Q: What does optB86b-vdW give for a bilayer of ZrSSe (S-Zr-Se from the bottom) on GaSe midway between AbbA BaC and AbbA CbA stacking (sites lettered from the bottom, anions in capitals, strained to a common lattice) (remark: not checked against measurements)?
A: The electrostatic potential difference (vacuum above minus vacuum below) is -117.6 mV.

Task: estimate the HSE06-D3(BJ) on r2SCAN+rVV10 geometries result for a bilayer of SnSSe (S-Sn-Se from the bottom) on ZrSe2 midway between AbC AbC and AbC BcA stacking (sites lettered from the bottom, anions in capitals, strained to a common lattice) (remark: not checked against measurements).
Answer: electrostatic potential difference (vacuum above minus vacuum below) 289.5 mV

Task: estimate the rev-vdW-DF2 result for an antiparallel bilayer of H-WTe2 on GaS in AbbA AcA stacking (bottom-up stacking notation, uppercase anions, strained into a commensurate 1×1 cell) (remark: not checked against measurements).
Answer: electrostatic potential difference (vacuum above minus vacuum below) 3.3 mV

Task: estimate the HSE06-D3(BJ) on r2SCAN+rVV10 geometries result for a parallel bilayer of H-WTe2 on ZrS2 in AbC CaC stacking (bottom-up stacking notation, uppercase anions, strained into a commensurate 1×1 cell) (remark: not checked against measurements; rough, as the gap is nearly or fully closed).
Answer: electrostatic potential difference (vacuum above minus vacuum below) 178.7 mV

Q: What does HSE06-D3(BJ) on r2SCAN+rVV10 geometries give for a bilayer of GaSe-type Ga2SSe (S-Ga-Ga-Se from the bottom) in AbbA BaaB stacking (site order: bottom to top, uppercase = anion) (remark: not checked against measurements)?
A: The electrostatic potential difference (vacuum above minus vacuum below) is 417.4 mV.

Q: What does rev-vdW-DF2 give for a parallel bilayer of GaSe-type InS on SnSe₂ in AbC AbbA stacking (bottom-up stacking notation, uppercase anions, strained into a commensurate 1×1 cell) (remark: not checked against measurements)?
A: The electrostatic potential difference (vacuum above minus vacuum below) is 14.9 mV, the interlayer shear mode (SM) frequency for rigid layers is 16.2 cm-1 and the interlayer breathing mode frequency in the rigid-layer approximation is 25.8 cm-1.

Q: What does rev-vdW-DF2 give for a bilayer of GaSe-type GaInS2 (S-In-Ga-S from the bottom) on SnSe2 in AbC BccB stacking (bottom-up stacking notation, uppercase anions, strained into a commensurate 1×1 cell) (remark: not checked against measurements)?
A: The electrostatic potential difference (vacuum above minus vacuum below) is 264.5 mV, the interlayer shear mode (SM) frequency for rigid layers is 14.0 cm-1 and the interlayer breathing mode frequency in the rigid-layer approximation is 27.4 cm-1.

Task: estimate the optB86b-vdW result for a bilayer of SnSSe (Se-Sn-S from the bottom) on HfSe2 in AbC AcB stacking (sites lettered from the bottom, anions in capitals, strained to a common lattice) (remark: not checked against measurements).
Answer: electrostatic potential difference (vacuum above minus vacuum below) -289.5 mV, interlayer shear mode (SM) frequency for rigid layers 15.3 cm-1 and interlayer breathing mode frequency in the rigid-layer approximation 28.8 cm-1